Calculated properties

crystal, space group, case, theory, remark, work function [eV]
ZrNiAuAl, P-3m1, "(10-10) surface, 14.7 Å film", PBEsol, -, 3.93
trigonal Fe3Co5 (11-20) surface, No. 156, 4.9 Å slab, HSE06, -, 4.01
double perovskite Ba2YMoO6 (110) surface, -, 8.8 Å slab, LDA, -, 2.81
monoclinic FeCo6Ga3 (010) surface, No. 11, 6.0 Å slab, r2SCAN, -, 4.68
LaAlGe2, -, "film, in (001) orientation,, ~7 Å thick, indexed on the ordered crystal's axes, outermost Al replaced by Cu", HSE12s+SOC, doubtful: this k-mesh is coarse for a metal, 3.99
orthorhombic Y2PdGe (010) surface, No. 38, 7.7 Å slab, PBEsol, -, 3.39
tetragonal CaPdGa2Ge (100) surface, No. 107, 8.2 Å slab, r2SCAN+SOC, -, 3.92
cubic VCrIrSi (110) surface, No. 216, 4.1 Å slab, r2SCAN+SOC, doubtful, 4.64
Rh2Ni3, Immm, "(001) surface, 6.4 Å film", HSE12s, -, 3.97
TiVMoCo, F-43m, "(110) surface, 4.2 Å film", PBEsol, -, 4.33
tetragonal Mg2Pt4Pd2B (101) surface, No. 139, 4.6 Å slab, r2SCAN, -, 5.28
monoclinic lithium platinate (010) surface, No. 12, 9.0 Å slab, r2SCAN+rVV10, -, 5.31
tetragonal Mg2Rh2Al (100) surface, No. 127, 9.4 Å slab, rMS-RPBEl, -, 3.53
Co2GaAl, -, "(110) film, about 8 Å thick, with Hf for the outermost Al", r2SCAN, -, 4.32
Ag2O3, Fdd2, "(110) surface, 4.0 Å film", PBEsol, -, 6.20
monoclinic IrBiSe (100) surface, No. 14, 12.7 Å slab, PBEsol, -, 4.37
orthorhombic CaRhZn (010) surface, No. 62, 13.1 Å slab, r2SCAN, -, 3.45
YNiCu, -, "film, in (110) orientation,, ~9 Å thick, indexed on the ordered crystal's axes, outermost Cu replaced by Zn", PBEsol, -, 3.39
Cu2MoCl6, -, free-standing 2D crystal, r2SCAN+D3(BJ), -, 6.02
TaTi2SiC4, P3m1, "(11-20) surface, 6.5 Å film", r2SCAN+D3(BJ), -, 3.61
rhombohedral Mo2GaC (11-20) surface, No. 160, 9.0 Å slab, HSE06, -, 3.94
orthorhombic Au8AgIn2 (001) surface, No. 71, 17.7 Å slab, optPBE-vdW, -, 4.77
CoRhF6, R-3, "(11-20) surface, 9.9 Å film", PBEsol, -, 7.40
tetragonal LaRh2P2 (100) surface, No. 139, 8.3 Å slab, r2SCAN, -, 4.05